Computed values

- magnesia, C replacing O, net spin moment: 1 μB for charge +5, 0 μB for charge +4: r²SCAN (remark: it has rearranged away from the named sites; one charge is never the lowest (negative U); an unsure charge correction; one charge would lose its carrier to a band; such barriers missed their lab check, and real ones can be far lower) hole capture barrier Eb (classical, CCD, initial charge state q = +4) 0.94 eV
- conversion of Ir(acac)(CO) to IrH(acac)(PH2)(CO) by vapor-phase oxidative addition of PH3, acac: acetylacetonate: ωB97X-D3(BJ) Hirshfeld atomic charge on iridium in reactant 1 0.11 e, P–H interatomic distance for the bond undergoing reaction in the second reactant 1.42 Å, Mayer bond order of the second reactant's reacting phosphorus–hydrogen bond 0.98, Hirshfeld (stockholder) charge of phosphorus in the second reactant 0.02 e
- amorphous In-Ga-Zn oxide (In:Ga:Zn = 3:2:1), In atom (bonded to 5 O; to 6 O without the defect; 3.88 Å from the defect) at an O vacancy (charge +2; the missing O was bonded to 1 In, 1 Ga and 1 Zn; nearest metals Ga at 2.1 Å, Zn at 2.1 Å, In at 2.2 Å, Ga at 3.1 Å and Ga at 3.3 Å): r²SCAN (remark: such values missed their lab check, which had only other elements; a learned potential made the glass) C_Q(¹¹⁵In) -115 MHz, electric field gradient asymmetry parameter 0.84
- amorphous InGaZnO4 with an amorphous Al2O3 overlayer, Ga atom (bonded to 4 O at 1.79 to 1.88 Å; 3.1 Å from the defect's centre; 0.3 Å into the amorphous InGaZnO4 from the interface) at an O vacancy with added H (charge +3; 2.1 Å into the amorphous InGaZnO4 from the interface) in a stack: HSE06 ΔSCF (remark: atoms' shifts narrowly missed their lab check; one small model of the interface; includes a wider rearrangement of the stack; an unsure alignment; atoms move off their sites; the passivant doesn't stay bonded at the defect) Ga 2p BE shift (reference: mean peak position inside the amorphous InGaZnO4, defect absent) 0.46 eV
- the aqueous cleavage of the Si-O bond of Si(OH)3-OSiH3 (a cluster model of SiO2) by OH⁻, 6 further explicit waters, etchant at 1 mol/L, associative path: r2SCAN-D4/SMD//B3LYP-D4 (remark: this method missed its lab check; the change with temperature is unreliable) log10 of the Eyring rate constant per bond (s⁻¹) at 80 °C and 1 M etchant 4.4
- ferroelectric orthorhombic hafnia, H interstitial defect paired with La replacing Hf, charge +1, spin 1/2, about C1 symmetry, nucleus: Hf with 7 O at 2.02 to 2.24 Å, 2.11 Å from the atom with the most spin: r2SCAN on HSE06 geometries (remark: a lower, rearranged state exists; the electron may be partly the host's own) N↑ − N↓ in the atom's Voronoi cell -0.011 electrons
- dissociation of adsorbed (CH3)2NNH2 into adsorbed CH3N(CH2)NH2 and H on the Ru(0001) surface precovered with 1.9 MeCp ligands per nm², periodic surface cell of 1.59 square nanometres: r2SCAN+rVV10//rev-vdW-DF2 (remark: the same calculation in rev-vdW-DF2 missed its lab check on clean surfaces' barriers; any barrier to entering the layer is left out) transition-state energy relative to the gas-phase reactant -0.92 eV
- H/Si(110) (1 ML, on-top sites), ordered monolayer of the alkene C14H28 (Si-H* + R-CH=CH2 → Si-CH2CH2R*, R = dodecyl): rev-vdW-DF2 (remark: not checked against measurements; a small difference, which magnifies errors) reaction energy per additional molecule as coverage goes from 3.19 to 4.79 nm⁻² (negative if favourable) -2.3 eV
- gaseous diethyl sulfide (Et2S), C atom (bonded to 3 H and C; one of 2 alike), isolated gas-phase molecule: all-electron r2SCAN ΔSCF on r2SCAN+rVV10 geometries C 1s CLS relative to C coordinated to 4 H in an isolated CH4 molecule -0.16 eV
- the reaction PO* → O* + P* on Rh(100): optB88-vdW//rev-vdW-DF2 (remark: the same calculation in rev-vdW-DF2 missed its lab check) activation barrier relative to the adsorbed reactant 1.53 eV
- substrate-free ultrathin film of anatase-type TiO2 (parent space group I41/amd, (100) orientation, 8 cation layers), (2×1) surface cell, 3 extra O in peroxide form per face per 72 Å²: r2SCAN+rVV10 (remark: not checked against measurements; rough) ΔE(S→T) 2.5 eV
- adsorbate-free hexagonal La2O3(0001), N atom (bonded to 2 C and Hf, and to La of the surface; one of 3 alike) of intact adsorbed Hf(NMe2)4, 0.83 nm⁻² coverage: r2SCAN on r2SCAN+rVV10 geometries ground-state Bader charge of N -1.29 e, CLS_max − CLS_min for N 1s over like atoms (initial state) 0.15 eV